Computed values

At the r2SCAN meta-GGA level, InSb (F-43m) with Si on 3.12% of the Sb sites (4.5×10²⁰ cm⁻³) (periodic array of neutral dopants, at the undoped r2SCAN+rVV10 lattice) (remark: not checked against measurements) shows a Δ(E_VBM − EF) on switching on spin-orbit coupling for the pristine host in the rigid-band approximation (RBA) at the same p-type carrier density of 0.161 eV.

At the r2SCAN meta-GGA level, heavily germanium-doped BAs (F-43m, 1.1×10²¹ dopant atoms/cm³ on 3.12% of the arsenic sites) (neutral dopants arranged periodically, cell fixed to the undoped r2SCAN cell) (remark: not checked against measurements) shows a Δ(E_VBM − EF) on switching on spin-orbit coupling for the pristine host in the rigid-band approximation (RBA) at the same p-type carrier density of 0.064 eV.

At the r2SCAN meta-GGA level, heavily Te-doped In2O3 (Ia-3) with 3.12% substitution on the In sublattice (9.5×10²⁰ cm⁻³) (ordered neutral dopant array, site with 6 oxygen neighbours, undoped r2SCAN cell, site symmetry 3) (remark: not checked against measurements; another form is close in energy, and other methods may prefer it) shows a SOC-induced change in EF − E_CBM (undoped host, rigid-band approximation, same electron concentration) of -0.001 eV.

According to r2SCAN meta-GGA, α-Ga2O3 (R-3c) doped with Nb on 6.25% of the Ga sites (2.6×10²¹ cm⁻³) (neutral dopants arranged periodically, cell fixed to the undoped r2SCAN cell) (remark: not checked against measurements; dopant states pin the Fermi level, so the carrier count is an estimate) has a SOC-induced change in EF − E_CBM (undoped host, rigid-band approximation, same electron concentration) of 0.000 eV.